isolated slab with 8 metal-atom layers built from bulk non-polar Pbcn HfO2 in the (011) orientation, pristine surface, indexed using lattice parameters 4.9, 5.7 and 5.2 Å | r2SCAN+rVV10 (remark: not checked against measurements; the k-mesh can miss a band edge) | ionisation energy (mean of both faces): 7.46 eV | electron affinity (mean of both faces): 2.70 eV | theoretical band gap (counting any surface states): 4.8 eV